First-principles data

clean RuAl(110) slab, surface Ru atom (bonded to 6 Al and 4 Ru, and to S of the adsorbate; 0.1 Å above the adsorbate-free surface's top heavy atom) beside reacted BuSH (split into C4H9S (on Ru) and H (on Ru)), areal coverage of 1.00 per square nanometer
functional: RPBE ΔSCF on r²SCAN+rVV10 geometries
remark: its lab check passed, but had no case like this; other products may be lower
ΔE_B(Ru 3d5/2) relative to the substrate line: 0.29 eV